Calculated properties

crystal; space group; functional; remark; result
Ti2Zn3Si; Pmma; DFT (r2SCAN); the magnetic order is undecided; "largest site-resolved magnetic moment 0.33 μ_B; μ_0M 0.00 T; abs((N_↑ − N_↓)/(N_↑ + N_↓)) at E_F 0.00 %; energy of the lowest non-ferromagnetic order relative to the ferromagnetic state -1 meV per magnetic atom"
MoTcBr₇; No. 12; r²SCAN+rVV10; -; "largest site-resolved magnetic moment 1.21 μ_B; μ_0M 0.00 T; energy of the lowest non-ferromagnetic order relative to the ferromagnetic state -90 meV per magnetic atom"
LaMnAlO₄; No. 107; r²SCAN+U; -; "largest site-resolved magnetic moment 4.17 μ_B; μ_0M 0.00 T; energy of the lowest non-ferromagnetic order relative to the ferromagnetic state -13 meV per magnetic atom"
YNi2F7; P21; r²SCAN+U; -; "largest site-resolved magnetic moment 1.75 μ_B; μ_0M 0.00 T; energy of the lowest non-ferromagnetic order relative to the ferromagnetic state -17 meV per magnetic atom"
CaV₄CoInSi; No. 63; DFT (r2SCAN); -; "largest site-resolved magnetic moment 1.37 μ_B; μ_0M 0.03 T; abs((N_↑ − N_↓)/(N_↑ + N_↓)) at E_F 6 %"
Cr₂V₂O₇; No. 2; r²SCAN+U; -; "largest site-resolved magnetic moment 2.41 μ_B; μ_0M 0.85 T; energy of the lowest non-ferromagnetic order relative to the ferromagnetic state 5 meV per magnetic atom"
Ca₂FeGaO₅; No. 46; DFT (r2SCAN); -; "largest site-resolved magnetic moment 3.76 μ_B; μ_0M 0.00 T; energy of the lowest non-ferromagnetic order relative to the ferromagnetic state -227 meV per magnetic atom"
CuSiO3; Pmma; r²SCAN+U; -; "largest site-resolved magnetic moment 0.74 μ_B; μ_0M 0.00 T; energy of the lowest non-ferromagnetic order relative to the ferromagnetic state -2 meV per magnetic atom"
TiIr₂O₇; No. 4; r²SCAN+rVV10; -; "largest site-resolved magnetic moment 0.58 μ_B; μ_0M 0.00 T; abs((N_↑ − N_↓)/(N_↑ + N_↓)) at E_F 0.00 %; energy of the lowest non-ferromagnetic order relative to the ferromagnetic state -7 meV per magnetic atom"
NiZrSe₅; No. 31; r²SCAN+rVV10; -; "largest site-resolved magnetic moment 1.17 μ_B; μ_0M 0.00 T; abs((N_↑ − N_↓)/(N_↑ + N_↓)) at E_F 0.00 %; energy of the lowest non-ferromagnetic order relative to the ferromagnetic state -56 meV per magnetic atom"
Mn2VO5; C2/c; r²SCAN+U; -; "largest site-resolved magnetic moment 4.11 μ_B; μ_0M 0.00 T; energy of the lowest non-ferromagnetic order relative to the ferromagnetic state -12 meV per magnetic atom"
K₃OsNb₂O₉; No. 63; DFT (r2SCAN); -; "largest site-resolved magnetic moment 1.14 μ_B; μ_0M 0.00 T; energy of the lowest non-ferromagnetic order relative to the ferromagnetic state -182 meV per magnetic atom"